Within r2SCAN + Boltzmann transport with a constant mean free path, the La-Al compound LaAl (space group No. 63) (DFT structure at the r2SCAN level, a axis longest and c shortest) (remark: this method missed its lab check; the bands' parts of the mean Hall coefficient nearly cancel, so unequal scattering could change even its sign; so anisotropic that a polycrystal's value can lie far from the mean) is found to have a Hall carrier concentration nH at 295 K (from the magnitude of the mean RH) of 1.54 ×10²² cm⁻³ and a Hall mobility at 295 K normalized to a 1 nm mean free path of 1.15 cm2/V·s.